Simulation summary

When Li on Al's site in wurtzite AlN [P63mc] (charge 0, spin 1, about Cs symmetry, nucleus: N with 3 Al at 1.89 to 1.91 Å and 1 Li at 2.20 Å, with the most spin, mean of 2 alike) is calculated with r²SCAN on HSE06 geometries, the ¹⁴N nuclear quadrupole coupling constant is 4.89 MHz and the Voronoi spin population of the atom is 0.671 electrons.